Simulation summary

- CMoNTi (space group P-6, no. 174): hybrid DFT (HSE06) (remark: doubtful: it includes the strain energy of another functional's geometry) heat of formation -0.50 eV/atom
- Al2N3Sc (space group Imm2, no. 44): RPA@r2SCAN heat of formation -1.55 eV/atom
- BaAuIn3 (space group I4mm): DFT (r2SCAN) heat of formation -0.61 eV/atom
- AgCMnSc2 (space group P4/mmm, no. 123): DFT (r2SCAN) heat of formation -0.47 eV/atom